DFT results

We ran r²SCAN on r²SCAN+rVV10 geometries on a Cl atom (bonded to Si, and to Si of the surface) of intact adsorbed SiMe2Cl2 on bare Si(100) in the p(2×2) buckled-dimer reconstruction (areal coverage of 0.85 per square nanometer) (remark: at best metastable, as a reacted form is lower) and found that its ground-state q_Bader(Cl) is -0.75 e, its q_Bader(Cl) with the core hole (hole charge included) is -0.07 e and its core-hole-induced increase in the adsorbate's Bader electron count (overestimates CT) is 0.18.

When [Ta(CH₃O₃S)(OH)₄(H₂O)]⁰(aq) (distorted octahedral, singlet, ligand bound by 1 sulfuryl O; ligand, in any protonation state: methanesulfonate) is calculated with B3LYP-D4/C-PCM with no outer waters, the bond length from Ta to the ligand's sulfuryl O is 2.164 Å, the minimum tantalum–oxygen bond length to an OH ligand is 1.912 Å, the greatest tantalum–oxygen distance to coordinated OH⁻ is 1.940 Å and the Ta–Ow bond distance is 2.272 Å.

We ran HSE06-D3//r²SCAN+rVV10 on B2H6 adsorbed on hydroxylated monoclinic ZrO2(-111), with 4.5 bridging OH per nm² (coverage 0.75 per nm², reacted: 1 of its B on 1 O, 1 of its H on 1 Zr, 1 of its B on 1 Zr, rearranged, and in the adsorbate 1 B-H bond opened, and in the surface 1 Zr-O bond opened and 1 Zr-O bond formed) (remark: not checked against measurements; other products may be lower) and found that its ΔE_ads, reactive, from the gas phase (exothermic < 0) is -1.39 eV.

We ran PBE0-D3(BJ)//ωB97X-D3(BJ) on the gas-phase dissociative ionization e⁻ + C2F5CH2OH → C2F5 + CH2OH⁺ + 2 e⁻ (parent molecule: 2,2,3,3,3-pentafluoro-1-propanol) and found that its 0 K thermochemical limit for the reaction is 11.37 eV.

We ran r²SCAN ΔSCF on r²SCAN+rVV10 geometries on a surface Ru atom (bonded to O and 9 Ru, and to O of the adsorbate; 1.1 Å below the adsorbate-free surface's top heavy atom; one of 2 alike) beside intact adsorbed hexafluoroacetylacetone (enol) on Ru(0001), with a quarter layer of O in hcp hollows (2×2) (coverage 0.99 per nm²) (remark: its lab check passed, but had no case like this) and found that its EB(Ru 3d5/2) (EF = 0, calibrated to one experimental line) is 280.22 eV, its ΔEB(Ru 3d5/2) relative to the substrate line is 0.22 eV, its initial-state Ru 3d5/2 chemical shift referenced to the substrate signal is 0.26 eV and its screening component of the substrate-referenced ruthenium 3d5/2 binding-energy shift is -0.04 eV.

We ran HSE06 on r²SCAN geometries on an In atom (bonded to 5 O and 1 H; to 6 O without the defect; 2.12 Å from the defect) at an O vacancy holding one H (charge +1; as H on metal; the missing O was bonded to 3 In and 1 Ga; nearest metals Ga at 1.9 Å, In at 2.2 Å, In at 2.4 Å, In at 2.5 Å and Ga at 3.4 Å) in amorphous In-Ga-Zn oxide (In:Ga:Zn = 2:1:2) (remark: such values missed their lab check, which had only other elements; a learned potential made the glass) and found that its C_Q (e²qQ/h) of ¹¹⁵In is -195 MHz.

When an O vacancy with 2 Y in place of 2 Hf beside it near the interface of amorphous HfO2 on amorphous InGaZnO4 (0.0 Å into the amorphous HfO2 from interface 1) is calculated with HSE06 (remark: one site in one model), the spin-only total magnetic moment of the supercell, charge state -2 is 0.00 Bohr magnetons.

When Al_N in AlN (charge 0, spin 1, about C3v symmetry, nucleus: Al with 4 Al at 2.29 to 2.33 Å, part of the defect and with the most spin) is calculated with DD-PBE0 on HSE06 geometries, the quadrupole coupling constant CQ(²⁷Al) is -26.8 MHz and the Voronoi spin population of the atom is 0.761 electrons.

We ran ωB97M-V//ωB97X-D3(BJ) on gaseous Ru(Me-amd)(CO)2 (name: dicarbonyl(N,N'-dimethylacetamidinato)ruthenium) (remark: not checked against measurements; a ground state's spin is unsure) and found that its adiabatic ionization potential is 7.03 eV.

When lone indium adatom on suspended monolayer 1H-WSe₂ with one W and three of its coordinating Se atoms missing, cut from the upper surface (adatom arriving from the upper side, at its relaxed position, 77-atom periodic layer) is calculated with r²SCAN+rVV10, the highest occupied eigenvalue aligned to the electrostatic vacuum potential on the atom's side is -4.83 eV and the E_LUMO vs. vacuum level on the side with the atom is -4.42 eV.

When an O atom (bonded to 2 In and 2 Zn at 1.91 to 2.18 Å) in amorphous In-Zn oxide (In:Zn = 1:1) (defect-free, quenched sample 2) is calculated with r²SCAN (remark: such values missed their lab check; a learned potential made the glass), the nuclear quadrupole coupling constant C_Q of ¹⁷O is 1.43 MHz and the quadrupole asymmetry parameter η is 0.75.

We ran HSE06 + one-dimensional multiphonon theory on Cᵢ in monoclinic HfO₂ (M_tot = 0 μ_B at q = +4, M_tot = 1 μ_B at q = +3, metastable state at q = +3) (remark: one charge is never the lowest (negative U); from an extrapolated curve; near or past the s-wave limit, so it only shows fast capture; such values missed their lab check badly, and real capture can be far faster) and found that its electron capture cross-section σn at 300 K via direct multiphonon emission, defect charge q = +4 before capture is 5.3e-13 cm², its electron capture cross-section σn at 150 K via direct multiphonon emission, defect charge q = +4 before capture is 1.1e-12 cm², its electron capture cross-section σn at 450 K via direct multiphonon emission, defect charge q = +4 before capture is 3.4e-13 cm², its Cn (300 K, direct multiphonon capture, defect charge q = +4 before capture) is 5e-06 cm³/s and its thermal activation energy of σn near 300 K, electron capture at q = +4 is -0.03 eV.

We ran r²SCAN+rVV10 on one Sr atom on free-standing graphene with a Stone-Wales defect (remark: not checked against measurements) and found that its barrier to cross the sheet from its landing position is 10.43 eV.

We ran scalar-relativistic r²SCAN on an isolated neutral Nb–Sb atom pair (lowest unrestricted SCF solution located) and found that its expectation value of S² at a separation of 0.35 Å is 2.03, its expectation value of S² at a separation of 0.4 Å is 2.01, its expectation value of S² at a separation of 0.45 Å is 2.01, its expectation value of S² at a separation of 0.5 Å is 12.04, its expectation value of S² at a separation of 0.6 Å is 0.00 and its expectation value of S² at a separation of 0.7 Å is 0.00.

We ran r²SCAN on an O atom (bonded to 3 In and 1 Zn; 3.40 Å from the defect) at interstitial H (charge -1; as a hydroxyl; nearest metals In at 2.5 Å, In at 2.5 Å, In at 2.7 Å, Zn at 2.8 Å and Zn at 2.8 Å) in melt-quenched amorphous InGaZnO₄ (quench rate 3 K/ps) (remark: such values missed their lab check; a learned potential made the glass; it may ionize in a larger cell; metals trap two of the electrons, and in HSE06 such forms are almost never as stable as charge +1; includes a lasting rearrangement of the glass) and found that its nuclear quadrupole coupling constant C_Q of ¹⁷O is 2.04 MHz and its quadrupole asymmetry parameter η is 0.72.

We ran r²SCAN+rVV10 on (cyclopentadienyl)tris(dimethylamido)hafnium adsorbed on amorphous SiO2 with 4.1 F per nm² (1.45 nm² cell) (remark: one patch of a glass that a learned potential made; the slab has a lower form) and found that its change in surface dipole moment per simulation cell upon adsorption (positive when its positive end faces outward) is 0.88 e Å, its adsorption-energy ZPE correction is 0.17 eV and its adsorption entropy ΔS_ads at 250 °C and 1 bar, harmonic approximation is -272 J/(mol K).

We ran B2GP-PLYP-D3(BJ)//ωB97X-D3(BJ) on dissociative electron attachment to gas-phase WCl₅(NCO) yielding Cl⁻ and WCl₄(NCO) (remark: not checked against measurements) and found that its 0 K thermochemical limit for the reaction is -1.06 eV.

When ordinary Si–Si bond in the vicinity of the Si(001)/Si₄O₅N₂ interface (0.1 Å into the amorphous Si4O5N2 from interface 2, total charge 0, reaction: Si-Si + H2 → Si-H + H-Si) is calculated with HISS (remark: one path at one site in one model; not checked against measurements), the energy change of the reaction (products minus reactants) is 1.09 eV.

We ran rev-vdW-DF2//r²SCAN+rVV10 on tetrakis(ethylmethylamido)hafnium adsorbed on a full inhibitor layer of butylphosphonic acid (bound by BuPO3H2 → PC4H10O3* + ½ H2; 5.4 per nm²), less one molecule per cell, on clean W(110) surface (1.48 nm² surface unit cell) (remark: not checked against measurements; the reference layer relaxed to a lower form) and found that its molecular E_ads, negative for exothermic adsorption is -0.61 eV.

When the dissociative (e,2e) ionization of gas-phase C₂F₅I to CF₃⁺ and neutral CF₂I (parent molecule: pentafluoroiodoethane) is calculated with ωB97M-V//ωB97X-D3(BJ), the 0 K thermochemical limit for the reaction is 12.85 eV.

We ran PBEsol ΔSCF on HSE06 geometries on an O atom (bonded to 2 Si at 1.65 Å with an angle of 150°; 3.8 Å from the defect's centre; 0.2 Å into the Si0.75Ge0.25 from the interface) at interstitial H (charge +1; 3.8 Å into the Si0.75Ge0.25 from the interface) in a stack of SiO2 on Si0.75Ge0.25(001) strained to Si (remark: atoms' shifts narrowly missed their lab check; one small model of the interface; the alloy is an ordered stand-in; includes this model's interface dipole) and found that its O 1s CLS vs. mean BE inside defect-free a-SiO₂ is -0.85 eV, its initial-state term of the O 1s XPS chemical shift, measured from the mean peak position within the amorphous SiO₂ layer of the model without the defect is 0.60 eV and its O 1s final-state shift, referenced to the mean peak position in the interior of the pristine amorphous SiO₂ is -1.45 eV.

When Al-doped β-Ga₂O₃ (C2/m, 1.67% of Ga sites substituted, 6.3×10²⁰ cm⁻³) (uncharged dopants in a regular array, each next to 6 oxygen atoms, r2SCAN lattice as before doping, mirror-only site symmetry, SOC ignored) is calculated with LAK on r²SCAN geometries (remark: not checked against measurements; another form is close in energy, and other methods may prefer it), the host-band free-carrier density normalised to the dopant density is 0.00.

When a Ga atom (bonded to 6 O; 3.63 Å from the defect) at an O vacancy holding one H (charge +1; as H on metal; the missing O was bonded to 1 In and 3 Ga; nearest metals Ga at 2.0 Å, In at 2.3 Å, Ga at 2.4 Å, Ga at 2.9 Å and In at 3.6 Å) in amorphous ternary oxide containing indium and gallium in a mole ratio of 1 to 5 is calculated with r²SCAN (remark: such values missed their lab check; a learned potential made the glass), the C_Q (e²qQ/h) of ⁷¹Ga is 12.7 MHz and the quadrupole asymmetry parameter η is 0.87.

We ran rev-vdW-DF2//r²SCAN+rVV10 on the reaction [C2H3O2]* + Hf(NMe2)4 → NMe2* + [C2H3O2]Hf(NMe2)3* (Hf(NMe2)4 = tetrakis(dimethylamido)hafnium) at a full inhibitor layer of acetic acid (bound by AcOH + OH* → C2H3O2* + H2O; 4.1 per nm²), less one molecule per cell, on amorphous MoO₃ with 4.1 OH/nm² (model of the native oxide on Mo) (1.46 nm² surface unit cell) (remark: not checked against measurements; a structure isn't fully relaxed; one patch of a glass that a learned potential made; the reference layer relaxed to a lower form) and found that its reaction energy before product desorption, relative to the separated reactants is -1.73 eV.

We ran r²SCAN ΔSCF on r²SCAN+rVV10 geometries on an F atom (in F3Si; bonded to Si; one of 3 alike) of reacted SiF4 (split into F3Si (on N) and F (on Si)) on amorphous Si₃N₄ surface with 4.3 NH₂ and 4.3 NH groups per nm² (areal coverage of 0.86 per square nanometer) (remark: its lab check passed, but had no case like this; one small patch, and a learned potential made the glass; the surface is metastable, as it has a lower form; other products may be lower) and found that its EB(F 1s) (adsorbate-free surface E_vac = 0, calibrated to one experimental line) is 691.21 eV.

When C on Al's site next to N on O's site in α-Al2O3 in R-3c (charge 0, atom: C with 1 N at 1.29 Å and 2 O at 1.36 to 1.37 Å, part of the defect) is calculated with HSE06 ΔSCF on r²SCAN geometries (remark: such values missed their lab check), the C 1s BE shift referenced to the carbon-on-aluminum defect with charge +1 is -2.35 eV.

We ran r²SCAN+rVV10 on P42/nmc-phase ZrO₂ with 6.25% Si on the cation sublattice, dopants filling neighbouring cation planes one by one, the planes normal to the b axis of the polar phase (Zr₃₀Si₂O₆₄ cell at its equilibrium lattice parameters) (remark: this method missed its lab check) and found that its average low-frequency dielectric constant at constant strain is 35.5, its smallest principal value of εr^S (static) is 22.2, its intermediate principal clamped static permittivity ε^S is 38.5 and its highest principal component of the static clamped-strain permittivity is 45.7.

We ran a collision-limit estimate on CCSD(T)//PBE0-D3(BJ) on the gas-phase reaction AlMe2(dmae) → AlMe2 + dmae (dmae: 2-dimethylaminoethoxo) (remark: not checked against measurements) and found that its log10(k∞,max/s⁻¹) at 200 °C is -44.2, its log10(k∞,max/s⁻¹) at 300 °C is -32.9 and its log10(k∞,max/s⁻¹) at 400 °C is -25.0.

We ran LAK with a full core hole on r²SCAN geometries on an O atom (of a hydroxyl; neighbours Zn at 2.01 Å (which has 4 O), In at 2.17 Å (5 O), In at 2.30 Å (6 O); H at 1.002 Å; 1.0 Å from the defect) at interstitial H (charge +1; as a hydroxyl; nearest metals Zn at 2.2 Å, Ga at 2.5 Å, In at 2.7 Å, In at 2.7 Å and In at 2.7 Å) in amorphous phase of In-Ga-Zn-O with 5:1:3 cation stoichiometry (convolved with a 1 eV broadening function, energies calibrated on the observed peak of ZnO) (remark: not checked against measurements; a learned potential made the glass; the structure isn't a minimum in HSE06) and found that its peak absorption cross section at the oxygen K edge (1st peak out of 2) is 0.92 Mb and its O K-edge XANES peak height (absolute cross section, 2nd of 2 peaks) is 1.47 Mb.

We ran RPBE on rescaled r²SCAN geometries on a free-standing 0.94 nm thick (110) film of Ta in Im-3m (4 atomic layers) (remark: not checked against measurements) and found that its energy per atom relative to the bulk crystal at 0 K is 0.542 eV per atom and its excess energy per unit nominal surface area at 0 K is 2.20 J/m².

We ran RPBE on r²SCAN geometries on Mo on Ru's site in amorphous Ru70Ta30 (mean over sites) (remark: not checked against measurements; a learned potential made the glass; sites were chosen for an easy hop of the host's atom) and found that its Em (hop into adjacent Ru vacancy) is 0.34 eV.

When an ordered monolayer of the phosphonic acid C12H24F3O3P (R-PO(OH)2 → RPO3H* + ½ H2, R = 12,12,12-trifluorododecyl) on bare Cu(111) surface (surface density 3.04 molecules per nm², 1 in each cell) is calculated with BEEF-vdW on rev-vdW-DF2 geometries (remark: this kind of calculation missed its lab check; such changes were mostly too negative), the Φ_coated − Φ_uncoated is -0.20 eV.